Calculated properties

Task: estimate the r2SCAN meta-GGA result for Ca3MgAl (Pm-3m).
Answer: real part ε$_{1}$ of the complex permittivity for 633 nm light -5.2 and imaginary dielectric function ε$_{2}$(633 nm) 7.0

Task: estimate the r2SCAN meta-GGA result for Ba$_{2}$PtSi$_{3}$ (Fmmm, No. 69).
Answer: unscreened Drude plasma energy 2.80 eV, smallest principal value of unscreened ħω_p 1.39 eV, lowest plasmon energy 11.50 eV, solar absorptance of an opaque sample 56 %, visible light transmittance of a 10 nm film 54 % and spectral width of the hyperbolic regime 0.00 eV

Task: estimate the r2SCAN meta-GGA result for Sr2Pt3AgSi4 (P-4m2).
Answer: per-atom electron population of the occupied Pt(5d) states 9.0, band center ε_5d − E$_{F}$ of occupied Pt states -4.08 eV, per-atom electron population of the occupied Ag(4d) states 9.7, band center ε_4d − E$_{F}$ of occupied Ag states -5.69 eV, per-atom electron population of the occupied Si(3p) states 3.1 and band center ε_3p − E$_{F}$ of occupied Si states -3.47 eV

Task: estimate the r2SCAN+rVV10 result for Sr2AuSb2 (C2/m).
Answer: free-carrier plasma frequency 1.25 eV, rms electron group velocity at E$_{F}$ 5.36 ×10⁵ m/s, ρλ 186 ×10⁻¹⁶ Ω m², minimum plasma frequency 0.62 eV, plasma frequency along the direction where it is highest 1.67 eV and ρ$_{0λ}$ along the best axis 114 ×10⁻¹⁶ Ω m²

Q: What does r2SCAN meta-GGA give for Y$_{2}$PtSi$_{2}$ (P4/mbm, No. 127)?
A: The total DOS at the Fermi energy calculated with SOC is 0.32 per eV per atom and the cohesive energy with SOC is 5.59 eV atom⁻¹.

Task: estimate the r2SCAN meta-GGA result for Y$_{2}$NiAl$_{4}$Ge$_{2}$ (I4/mmm, No. 139).
Answer: absolute value of the nuclear quadrupole coupling constant of germanium 11.4 MHz and highest pure quadrupole resonance frequency of germanium 1.90 MHz

Task: estimate the r2SCAN meta-GGA result for C14 Laves phase YbCd$_{2}$.
Answer: interband ε$_{2}$ at 0.5 eV 116, interband ε$_{2}$ at 0.75 eV 68, interband ε$_{2}$ at 1 eV 44, interband ε$_{2}$ at 1.25 eV 35, interband ε$_{2}$ at 1.5 eV 27 and interband ε$_{2}$ at 2 eV 14

Task: estimate the HSE06 hybrid DFT result for Mg$_{7}$Mn$_{5}$O$_{12}$ (P3m1, No. 156).
Answer: calculated E$_{gap}$ 3.67 eV

Task: estimate the r2SCAN meta-GGA result for Mg$_{8}$NiCu$_{2}$ (C2/m, No. 12).
Answer: ⟨q$_{Bader}$⟩(Mg) 1.38 e, ⟨q$_{Bader}$⟩(Ni) -4.23 e and ⟨q$_{Bader}$⟩(Cu) -3.40 e

Task: estimate the r2SCAN meta-GGA result for La$_{6}$Ru$_{2}$Ag (C2/m, No. 12).
Answer: interband ε$_{2}$ at 3 eV 14 and interband ε$_{2}$ at 5 eV 6.5

Task: estimate the r2SCAN meta-GGA result for ZrPd$_{6}$Al (P4/mmm, No. 123).
Answer: free-carrier plasma frequency 3.50 eV, rms electron group velocity at E$_{F}$ 4.90 ×10⁵ m/s, ρλ 23.6 ×10⁻¹⁶ Ω m², minimum plasma frequency 3.14 eV, plasma frequency along the direction where it is highest 3.66 eV and ρ$_{0λ}$ along the best axis 22.8 ×10⁻¹⁶ Ω m²

Q: What does r2SCAN+rVV10 give for La$_{6}$RhSe$_{3}$S$_{2}$ (C2/m, No. 12)?
A: The average Bader volume of La is 22.9 Å³, the average Bader volume of Rh is 31.9 Å³, the average Bader volume of Se is 32.6 Å³ and the average Bader volume of S is 28.4 Å³.

Task: estimate the r2SCAN+U result for K$_{2}$Fe$_{2}$(SO$_{4}$)$_{3}$ (P2$_{1}$2$_{1}$2$_{1}$, No. 19).
Answer: hull distance 0.0 meV/atom and ρ 3.17 g/cm^3

Task: estimate the r2SCAN meta-GGA result for SrIn$_{4}$Ga$_{3}$ (P4/mmm, No. 123).
Answer: formation energy -0.26 eV atom⁻¹

Task: estimate the r2SCAN meta-GGA result for Zr2FeCo2 (Immm).
Answer: elastic stiffness C44 30.6 GPa, elastic stiffness C55 34.8 GPa and elastic stiffness C66 59.2 GPa

Task: estimate the r2SCAN meta-GGA result for Er2Ni3Si5 (Ibam).
Answer: σ$_{abs}$/V for a small spherical nanoparticle in water at λ = 400–700 nm 13 μm²/μm³ and σ$_{abs}$/V for a small spherical nanoparticle in water at λ = 700–1350 nm 5.8 μm²/μm³

Task: estimate the r2SCAN meta-GGA result for Li$_{3}$Mg$_{2}$IrO$_{6}$ (C2/m, No. 12).
Answer: V/N 9.2 Å3/atom

Task: estimate the r2SCAN meta-GGA result for ZrRh$_{6}$Si$_{4}$ (P-6m2, No. 187).
Answer: principal component of the electric field gradient at the zirconium site -4.92 ×10²¹ V/m², EFG asymmetry parameter η at the Zr site 0.00, absolute value of the nuclear quadrupole coupling constant of zirconium 20.9 MHz and highest pure quadrupole resonance frequency of zirconium 6.28 MHz

Q: What does r2SCAN meta-GGA give for CaCo2GeP (I4mm)?
A: The maximum local spin magnetic moment μ$_{spin}$ within a sphere is 0.64 μ_B.

Q: What does r2SCAN+rVV10 give for Ba$_{4}$PdTeI$_{2}$ (P2/m, No. 10)?
A: The average Bader volume of Ba is 31.2 Å³, the average Bader volume of Pd is 46.4 Å³, the average Bader volume of Te is 53.8 Å³ and the average Bader volume of I is 54.7 Å³.

Q: What does r2SCAN meta-GGA give for ScZr$_{2}$SnC (P4/mmm, No. 123)?
A: The electronic density of states at the Fermi level N(E$_{F}$) is 0.62 per eV per atom.

Task: estimate the r2SCAN meta-GGA result for La$_{2}$SnO$_{2}$Se$_{3}$ (Pnma, No. 62).
Answer: ⟨q$_{Bader}$⟩(La) 2.07 e, ⟨q$_{Bader}$⟩(Sn) 1.30 e, ⟨q$_{Bader}$⟩(O) -1.35 e and ⟨q$_{Bader}$⟩(Se) -0.91 e

Q: What does r2SCAN+U give for Sc$_{2}$AlMoO$_{6}$ (R3, No. 146)?
A: The absolute value of the nuclear quadrupole coupling constant of molybdenum is 0.305 MHz and the highest pure quadrupole resonance frequency of molybdenum is 0.092 MHz.

Task: estimate the r2SCAN+rVV10 result for Cs$_{2}$K$_{2}$ZnBi$_{2}$ (R-3m, No. 166).
Answer: shortest Zn–Bi bond length 2.55 Å, shortest K–Bi bond length 3.50 Å and shortest Cs–Zn bond length 3.82 Å

Q: What does r2SCAN meta-GGA give for CsNaSnF$_{6}$ (P312, No. 149)?
A: The density of states effective mass for electrons is 0.72 m_0, the N$_{C}$ (300 K) is 1.5e+19 per cm³, the energy separation between the two lowest conduction bands is 2.98 eV, the effective mass of holes is 12 m_0, the hole density-of-states effective mass is 20 m_0 and the valence band effective density of states N$_{v}$ at 300 K is 2.2e+21 per cm³.

Task: estimate the r2SCAN+rVV10 result for LiGaP2Se6 (P-31c).
Answer: per-atom electron population of the occupied Ga(4s) states 1.1, gallium 4s band centre (filled states only, valence band top at zero) -6.64 eV, per-atom electron population of the occupied Ga(4p) states 1.8, per-atom electron population of the occupied P(3p) states 3.0, per-atom electron population of the occupied Se(4p) states 4.4 and selenium 4p band centre (filled states only, valence band top at zero) -2.32 eV

Task: estimate the r2SCAN meta-GGA result for Ag$_{2}$OF$_{2}$ (C2/m, No. 12).
Answer: electron mass 7° off the a-axis 2.3 m_0, conduction-band effective mass along b 2.5 m_0 and m$_{e}$* at 7° from the ab-plane normal 6.2 m_0

Q: What does r2SCAN meta-GGA give for Mo4Ir5Zn (P4/mmm)?
A: The σ$_{abs}$/V for a small spherical nanoparticle in water at λ = 400–700 nm is 8.3 μm²/μm³ and the σ$_{abs}$/V for a small spherical nanoparticle in water at λ = 700–1350 nm is 3.5 μm²/μm³.

Task: estimate the r2SCAN+rVV10 result for (NH4)2SnCl6 (Fm-3m).
Answer: energy offset between the first and second valence bands 0.00 eV

Q: What does r2SCAN meta-GGA give for Ni5In3 (Cmmm)?
A: The elastic stiffness C44 is 39.7 GPa, the elastic stiffness C55 is 63.1 GPa and the elastic stiffness C66 is 85.8 GPa.

Q: What does r2SCAN+U give for Li4Fe3Cr3Nb2O16 (Cm)?
A: The per-atom electron population of the occupied Fe(3d) states is 5.7, the iron 3d band centre (filled states only, valence band top at zero) is -6.33 eV, the per-atom electron population of the occupied Cr(3d) states is 4.1, the chromium 3d band centre (filled states only, valence band top at zero) is -2.42 eV, the per-atom electron population of the occupied Nb(4d) states is 2.5 and the niobium 4d band centre (filled states only, valence band top at zero) is -5.00 eV.

Task: estimate the r2SCAN meta-GGA result for Ta$_{5}$VMo$_{4}$ (P4/mmm, No. 123).
Answer: free-carrier plasma frequency 5.27 eV, rms electron group velocity at E$_{F}$ 4.88 ×10⁵ m/s, ρλ 9.62 ×10⁻¹⁶ Ω m², minimum plasma frequency 4.07 eV, plasma frequency along the direction where it is highest 5.78 eV and ρ$_{0λ}$ along the best axis 8.11 ×10⁻¹⁶ Ω m²